{"compound": "TiN(100) (clean surface)", "system": "reaction Hf(NMe2)4 → C8H23HfN4* + H* (by C-H scission, on the surface's metal atoms; Hf(NMe2)4 = tetrakis(dimethylamido)hafnium) at a full inhibitor layer of butylphosphonic acid (bound by BuPO3H2 → PC4H10O3* + ½ H2; 5.6 per nm²), less one molecule per cell,, at a gas pressure of 10 Pa, in a 1.78 nm² simulation cell", "method": "transition-state theory on optB88-vdW//r2SCAN+rVV10", "remark": "not checked against measurements; from a constrained structure, not a true saddle; with estimated vibrations", "log10[k(250 °C)/s⁻¹] for the adsorbed precursor state reacting": -27.3}
{"compound": "clean Mo(110) surface", "system": "reaction MoCl5 → MoCl4* + Cl* at a full inhibitor layer of pinacolborane (bound by HBpin → BC6H12O2* + ½ H2; 2.6 per nm²), 1.54 nm² periodic slab model", "method": "r2SCAN+rVV10", "remark": "an unconfirmed saddle", "transition-state Mo-Cl distance of the reacting pairs, shorter of the two [Å]": 2.57, "longer forming-or-breaking Mo-Cl distance at the TS [Å]": 3.93}
{"compound": "4H-SiC", "system": "interstitial Au atom, spin state with total moment 0 μB for defect charge +1 and 1 μB for defect charge 0, metastable form of the defect at charge +1", "method": "HSE", "remark": "one charge is never the lowest (negative U)", "(+/0) CTL above the VBM [eV]": 2.00, "(+/0) CTL below the CBM [eV]": 1.14}
{"compound": "wurtzite AlN", "space_group": "#186", "system": "C on the Al site, q = 0, 1 unpaired e⁻, off-site C, n_def = 1 × 10²⁰ cm⁻³, isotropic average", "method": "PBEsol (partly with r2SCAN force constants) + T-matrix and Boltzmann transport", "remark": "the same calculation in r2SCAN missed its lab check; leaves out scattering by the defect's spin or reorientation", "lattice thermal conductivity at 300 K with defect scattering from the mass difference only [W/(m K)]": 272, "lattice thermal conductivity at 300 K with defect scattering from force-constant changes only [W/(m K)]": 169}
{"compound": "gaseous SnEtCl2⁺", "system": "singlet, cation of: dichloro(ethyl)tin", "method": "ωB97X-D3(BJ)", "tin–carbon distance (centre to ligand) [Å]": 2.126, "tin–chlorine distance (centre to ligand) [Å]": 2.237, "narrowest C–Sn–Cl angle [degrees]": 122, "θ_max(C–Sn–Cl) [degrees]": 127, "Cl–Sn–Cl valence angle [degrees]": 111}
{"compound": "water-solvated [Ba(OH)2(H2O)5] complex", "system": "distorted capped trigonal prismatic, singlet", "method": "B3LYP-D4/C-PCM with no outer waters", "O–H bond length for the most positively charged H [Å]": 0.970, "zero point energy EZP [kJ/mol]": 361.3, "CN(Ba)": 7}
{"compound": "MoO2Cl2 on a-HfO2 with 6.7 F per nm²", "system": "coverage 0.84 per nm², reacted: split into MoO2Cl (on Hf and O) and Cl (on Hf), 1 Mo-Cl bond opened", "method": "rev-vdW-DF2//r2SCAN+rVV10", "remark": "not checked against measurements; one small patch, and a learned potential made the glass; the surface is metastable, as it has a lower form; other products may be lower", "reaction energy for chemisorption from the gas, with reaction at the surface (negative = exothermic) [eV]": -1.19}
{"compound": "rhombohedral NbLiO3", "space_group": "#161", "system": "Mg on the Li site", "method": "DD-RSH-CAM", "remark": "this method missed its lab check", "(+/0) CTL above the VBM [eV]": 5.33, "(+/0) CTL below the CBM [eV]": 0.96}
{"compound": "5-layer stack of MoS2 in AbA BcB CaC AcA CaC stacking", "system": "stacking listed bottom to top, anions in uppercase", "method": "optB86b-vdW", "remark": "not checked against measurements", "VBM relative to the vacuum level above [eV]": -5.530, "conduction band edge with respect to the vacuum level above the slab [eV]": -4.558}
{"compound": "Cu", "space_group": "#225", "system": "vacancy-mediated Mo diffusion, on the Cu sublattice, in a pair with one Cu vacancy", "method": "RPBE on r2SCAN geometries", "transition-state molybdenum magnetic moment [μB]": 1.26}
{"compound": "a-InGaZnO4", "system": "Ga atom (bonded to 5 O; 3.83 Å from the defect) at an O vacancy (charge +2; the missing O was bonded to 1 In, 1 Ga and 1 Zn; nearest metals In at 2.1 Å, Ga at 2.3 Å, Zn at 2.4 Å, In at 3.0 Å and In at 3.4 Å)", "method": "HSE06 on r2SCAN geometries", "remark": "such values missed their lab check; a learned potential made the glass; the sign means little, as η is near 1", "⁷¹Ga quadrupole coupling constant (C_Q) [MHz]": -25.1}
{"compound": "an O vacancy near the interface of amorphous HfO2 on amorphous In3GaZn2O8", "system": "6.3 Å into the amorphous In3GaZn2O8 from interface 2, total charge +1, reaction: H in the O vacancy → the vacancy + H on a nearby anion", "method": "r²SCAN", "remark": "one path at one site in one model; the products have a lower arrangement; only H's modes are counted; not checked against measurements", "zero-point energy correction to the forward activation energy, with hydrogen [eV]": -0.050, "zero-point vibrational energy (ZPVE) correction to the forward barrier height, deuterium case [eV]": -0.036, "ZPVE correction to the reverse reaction barrier with H [eV]": -0.182, "zero-point vibrational energy correction to the reverse activation barrier, deuterium isotope [eV]": -0.128, "zero-point energy correction to the reaction energy, with hydrogen [eV]": 0.131, "ΔE_ZPE (reaction, D) [eV]": 0.093}
{"compound": "clean Ru(0001) surface", "system": "reaction Ru(chd)(CO)3 → Ru(chd)(CO)2* + CO* (Ru(chd)(CO)3 = tricarbonyl(1,3-cyclohexadiene)ruthenium) at a full inhibitor layer of butylphosphonic acid (bound by BuPO3H2 → PC4H10O3* + ½ H2; 5.7 per nm²), at a gas pressure of 10 Pa, in a 1.57 nm² simulation cell", "method": "transition-state theory on optB88-vdW//r2SCAN+rVV10", "remark": "not checked against measurements; a surface atom is drawn up, over an unknown barrier; from a constrained structure, not a true saddle; other bonds change too; the reference layer relaxed to a lower form; the top may be a constrained point on the way into the layer; with estimated vibrations", "kB T² d ln k/dT for the reaction from the adsorbed state at 250 °C [eV]": 5.97, "log10[k(250 °C)/s⁻¹] for the adsorbed precursor state reacting": -47.3, "log10 of the fraction of impinging molecules that react at 250 °C": -59.2}
{"compound": "the gas-phase dissociation ZnH(NEtMe)⁺ → Zn(NEtMe)⁺ + H", "method": "ωB97M-V//ωB97X-D3(BJ)", "remark": "not checked against measurements", "0 K dissociation energy [eV]": 3.28}
{"compound": "the second intermediate in the aqueous cleavage of the Ti-N bond of Ti(OH)3-NH2 (a cluster model of the oxidised surface of a nitride of Ti) by HCl", "system": "3 further explicit waters, etchant at 1 mol/L, its parts already together, a path on which the metal first binds the new group; at this point: with the bond whole and a new group other than water on the metal", "method": "B3LYP-D4/C-PCM", "Ti–N distance to the leaving group [Å]": 2.186, "length of the new Ti-Cl bond [Å]": 2.457, "angle between the newly formed bond and the leaving-group bond [degrees]": 86}
{"compound": "Ti-O bond breaking by HCl(aq) in TiO2 modeled as a TiF3-OTi(OH)3 cluster", "system": "reactants plus 3 explicit H2O, preformed etchant complex conc. 1 M, incoming group attaches to the metal first", "method": "r2SCAN-D4/SMD//B3LYP-D4", "remark": "this method missed its lab check; the metal has fewer neighbors than in many solids, so may react far more easily than its film; the metal may hold too few waters; ωB97M-V's barriers on metals are below measured ones; forms with a further bridge, which can be much lower, were left out", "ΔG‡(25 °C, largest rise from reactants or any earlier minimum) [kJ/mol]": 53.2, "base-10 logarithm of the per-bond Eyring rate in s⁻¹ at 25 °C and a pre-associated etchant concentration of 1 mol L⁻¹": 3.5}
{"compound": "amorphous Al2O3 with 7.2 OH per nm²", "system": "reaction O-H* + MoCl5 → O-MoCl4* + HCl at a full inhibitor layer of benzotriazole (bound by benzotriazole + OH* → C6H4N3* + H2O; 3.6 per nm²), 1.11 nm² cell", "method": "optB88-vdW//r2SCAN+rVV10", "remark": "not checked against measurements; a structure isn't fully relaxed; from a constrained structure, not a true saddle; one patch of a glass that a learned potential made; the slab has a lower form", "transition-state energy relative to the separated reactants [eV]": 3.16, "activation energy from the adsorbed state [eV]": 3.90, "inhibitor-induced shift in transition-state energy (inhibited minus uninhibited surface, each at its best site) [eV]": 4.39}
{"compound": "CCHNCC on Ni(111)", "method": "r2SCAN+rVV10//rev-vdW-DF2", "remark": "the same calculation in rev-vdW-DF2 missed its lab check", "formation energy relative to CH4(g), NH3(g) and H2(g) [eV]": 7.26}
{"compound": "Si(100)-(2×1) with the dangling bond of each dimer atom saturated by H", "system": "band of the symmetric C-H stretch of CH3 bonded to O (2 modes per cell) at the reacting site after the step Si-H* + Si(nPr)(OMe)3 → Si-Si(nPr)(OMe)2* + MeOH, slab model with a cell area of 1.2 nm²", "method": "GGA-PBEsol", "remark": "not checked against measurements; the product may have lower forms; rough, from few k-points", "IR band intensity per simulation cell (sum over both field directions parallel to the surface) [km/mol]": 130}
{"compound": "amorphous Si2N2O surface terminated with 1.7 NH2, 3.4 OH and 3.4 NH groups per nm²", "system": "reaction N-H* + SnCl4 → N-SnCl3* + HCl, 1.18 nm² periodic slab model", "method": "optB88-vdW//r2SCAN+rVV10", "remark": "r2SCAN+rVV10 missed its lab check on barriers; a higher saddle may lie on the way; its edge-sharing tetrahedra may be unusually reactive; one patch of a glass that a learned potential made; the slab has a lower form", "activation energy from the adsorbed state [eV]": 0.86, "transition-state energy relative to the separated reactants [eV]": -0.43}
{"compound": "bare monoclinic-phase ZrO2 (-111) substrate", "system": "C atom (bonded to 3 F and C; one of 2 alike) of intact adsorbed hexafluoroacetylacetone (enol), 0.75 nm⁻² coverage", "method": "r2SCAN ΔSCF on r2SCAN+rVV10 geometries", "remark": "its lab check passed, but had no case like this; at best metastable, as a reacted form is lower", "C 1s XPS peak position on a binding-energy scale zeroed at the adsorbate-free surface's vacuum level and calibrated with one measured line [eV]": 297.28}
{"compound": "B in place of one Si atom 0.5 Å below the Si/Ti-terminated C54-TiSi2(131) surface", "system": "axes a < b < c", "method": "r2SCAN+rVV10 on rescaled rev-vdW-DF2 geometries", "remark": "the same calculation in rev-vdW-DF2 missed its lab check on pure metals; a host atom moved far off its site", "energy change on replacing one silicon atom with boron drawn from gaseous BH3 less 3/2 H2, the removed atom going to solid silicon [eV]": -0.27, "segregation energy E_seg with respect to the same type of site at a depth of 4.6 Å (negative if this site is favoured) [eV]": -0.98}
{"compound": "a-InGaZnO (In:Ga:Zn = 3:1:2)", "system": "O atom (neighbours Ga at 1.90 Å (which has 4 O), Zn at 2.03 Å (4 O), Zn at 2.05 Å (4 O), In at 2.32 Å (5 O)), sample 3, generated by quenching, no defect introduced, smeared by 1 eV, energy axis anchored to the peak position measured for ZnO", "method": "r2SCAN with a full core hole", "remark": "such values missed their lab check; a learned potential made the glass", "leading-edge position of the O K-edge XAS at σ_abs = 0.25 Mb [eV]": 532.38, "O K-edge XAS intensity-weighted average energy (IWAE, 528–548 eV) [eV]": 538.17, "X-ray energy at which the O K-edge absorption has its only peak [eV]": 533.9}
{"compound": "a-InGaZnO (In:Ga:Zn = 2:1:2)", "system": "O atom (bonded to 2 In and 1 Zn; to 3 In and 1 Zn without the defect; 3.57 Å from the defect) at interstitial H (charge -1; as a hydroxyl; nearest metals In at 2.6 Å, Zn at 2.7 Å, In at 2.7 Å, In at 2.7 Å and In at 2.8 Å)", "method": "r²SCAN", "remark": "such values missed their lab check; a learned potential made the glass; it may ionize in a larger cell; metals trap two of the electrons, and in HSE06 such forms are almost never as stable as charge +1; includes a lasting rearrangement of the glass; the sign means little, as η is near 1", "¹⁷O quadrupolar coupling constant C_Q [MHz]": 2.40, "EFG asymmetry parameter η": 0.95}
{"compound": "gaseous Rh(OMe)3", "system": "name: trimethoxorhodium", "method": "binary-encounter-Bethe (BEB) theory on Hartree-Fock orbitals with an ωB97M-V threshold", "remark": "not checked against measurements; Hartree-Fock's electronic state may differ from DFT's", "ionization rate constant Kiz for Maxwellian electrons at Te = 2 eV [m³/s]": 3.1e-16, "ionization rate constant Kiz for Maxwellian electrons at Te = 3 eV [m³/s]": 2.5e-15, "ionization rate constant Kiz for Maxwellian electrons at Te = 5 eV [m³/s]": 1.8e-14, "ionization rate constant Kiz for Maxwellian electrons at Te = 10 eV [m³/s]": 1e-13}
{"compound": "SnO2 (P42/mnm) with a substitutional titanium concentration of 1.1×10²¹ cm⁻³ (4.17% of the tin positions)", "system": "periodically repeated neutral dopants, lattice constants fixed at the undoped r2SCAN values, no SOC", "method": "HSE06 on r2SCAN geometries", "remark": "not checked against measurements", "number of free charge carriers in the host bands per impurity atom": 0.00, "calculated undoped host band gap [eV]": 2.828, "calculated doped-supercell band gap (filled to empty bands, sampled k-points) [eV]": 2.929}
{"compound": "AlTi2N MAX phase", "system": "at the r2SCAN equilibrium geometry", "method": "HSE", "mean Fermi velocity vF [×10⁵ m/s]": 5.33}
{"compound": "(101) face of low cristobalite (SiO2) bearing 4.9 F atoms per nm²", "system": "etch step (*O)3SiF + CH3F(g) → (*O)2SiF2 + *OCH3 (CH3F breaking the Si-O back bond), lateral cell size: 1.63 nm²", "method": "r2SCAN+rVV10", "slab HOMO energy vs. vacuum before the reaction step [eV]": -9.39, "lowest unoccupied orbital energy of the initial slab on the absolute vacuum scale [eV]": -2.33, "change in surface-normal dipole per cell at the TS vs. the pre-reaction surface (outward positive) [e Å]": 0.57}
{"compound": "gas-phase dissociative ionization e⁻ + MoCl3(OEt) → MoCl2(OEt)⁺ + Cl + 2 e⁻", "method": "ωB97M-V//ωB97X-D3(BJ)", "remark": "not checked against measurements", "thermochemical threshold Eth(0 K) [eV]": 11.28}
{"compound": "dissociative electron ionisation of isolated Ga(SH) (products: Ga⁺, SH, 2 e⁻)", "method": "CCSD(T)//ωB97X-D3(BJ)", "remark": "not checked against measurements", "thermochemical threshold Eth(0 K) [eV]": 9.51}
{"compound": "wurtzite ZnO", "space_group": "#186", "system": "vanadium on the Zn site, +3 charge state, excluding phonon scattering by free carriers, isotropic average", "method": "PBEsol (partly with r2SCAN force constants) + T-matrix and Boltzmann transport", "remark": "the same calculation in r2SCAN missed its lab check on dopants that give free carriers; the defect's scattering is probably a little low", "kL (300 K, defect conc. 1e17 cm⁻³) [W/(m K)]": 46.3, "kL (300 K, defect conc. 1e18 cm⁻³) [W/(m K)]": 45.7, "lattice heat conductivity for 1 × 10¹⁹ defects per cubic centimeter at 300 K [W/(m K)]": 41.0, "lattice thermal conductivity at 300 K for a defect concentration of 1 × 10²⁰ cm⁻³ [W/(m K)]": 25.5, "lattice thermal conductivity at 300 K for a defect concentration of 1 × 10²¹ cm⁻³ [W/(m K)]": 10.2}
{"compound": "monoclinic (P21/c) HfO2 with Y on 12.5% of the cation sites, Ce on 6.25% of the cation sites and compensating vacancies on 3.12% of the O sites", "system": "stress-free, one quasi-random Hf26Y4Ce2O62 cell", "method": "r²SCAN", "remark": "not checked against measurements", "calculated electronic band gap (counting any defect levels) [eV]": 2.12}